Formula & Symmetry & Case & Functional & Result \\
\hline
Al₂Cu & I4/mmm & constrained to the RuAl₂ lattice & LDA & DOS within ~0.2 eV of EF 0.403 states/eV per atom; Fermi velocity averaged over the Fermi surface 10.12 10⁵ m/s \\
HfZrCN & Cm & biaxial ε∥ = +3%, (010) plane & revPBE & DOS within ~0.2 eV of EF 0.267 states/eV per atom; strain energy 34.53 meV atom⁻¹; mean in-plane stress (negative in compression) 13.97 GPa \\
TiCrCSi & R3m & -4.5% uniaxial strain along [0001], other dimensions held & LDA & DOS within ~0.2 eV of EF 0.839 states/eV per atom; Fermi velocity averaged over the Fermi surface 2.269 10⁵ m/s \\
MoHfS₄ & Pm & constrained to the WMoS₄ lattice & PBE & DOS within ~0.2 eV of EF 0.493 states/eV per atom \\